Simulation summary

Crystal  Case  Theory  Remark  Nuclear quadrupole coupling constant of ¹¹B [MHz]
c-BN  defect pair of a missing nitrogen atom and beryllium substituting for boron (v_N–Be_B), charge +1, spin 1/2, about C3v symmetry, nucleus: B with 4 N at 1.55 to 1.57 Å, 2.57 Å from the atom with the most spin, mean of 3 alike, the higher in isotropic coupling's size of 2 such  DD-PBE0 on HSE06 geometries  the sign means little, as η is near 1  0.27